Calculated properties

tetragonal La2YCu2 (P4/mbm, tetragonal) / r²SCAN / unscreened plasma energy of free electrons: 2.91 eV / lowest plasmon: 11.32 eV / plasmonic quality −ε1/ε2 at 633 nm: 0.71 / sunlight absorbed by an opaque piece: 35 % / daylight through a 10 nm film: 35 % / width of hyperbolic range: 0.00 eV
monoclinic LaFeN3 (C2/m, monoclinic) / r²SCAN / shear modulus: 17.6 GPa / Young's modulus: 49.3 GPa / Poisson ratio: 0.40 / density: 4.93 g/cm³ / hydrostatic bulk modulus: 82.2 GPa / universal anisotropy index: 8.9
tetragonal Y2RuIr3Ga4 (P-4m2, tetragonal) / r²SCAN / colour CIELAB (L*): 80 / colour CIELAB (a*): 1 / colour CIELAB (b*): 0.00 / colour CIELAB (C*): 1
hexagonal CaAgTl (P-6m2, hexagonal) / r²SCAN / mean Bader basin volume (Ca): 15.0 Å³ / mean Bader basin volume (Ag): 27.7 Å³ / mean Bader basin volume (Tl): 32.5 Å³
Rb2CaH4 (I4/mmm) / r²SCAN / electrons per atom (filled shells, Rb 4p): 6.0 / band centre from the valence band top (filled shells, Rb 4p): -10.10 eV / electrons per atom (filled shells, H 1s): 1.6 / band centre from the valence band top (filled shells, H 1s): -0.58 eV
tetragonal Ti2PdPtZn4 (P-4m2, tetragonal) / r²SCAN / unscreened plasma energy of free electrons: 2.72 eV / least unscreened plasma energy over polarisations: 2.62 eV / lowest plasmon: 14.26 eV / plasmonic quality −ε1/ε2 at 633 nm: 0.06 / sunlight absorbed by an opaque piece: 46 % / daylight through a 10 nm film: 29 %
monoclinic Ga2AlCrSe6 (C2/c, monoclinic) / r²SCAN / mean Bader charge (Ga): 1.11 e / mean Bader charge (Al): 2.23 e / mean Bader charge (Cr): 1.28 e / mean Bader charge (Se): -0.96 e
monoclinic SrAcAlS4 (P2_1/m, monoclinic) / r²SCAN+rVV10 / calculated least direct gap with spin-orbit coupling: 2.56 eV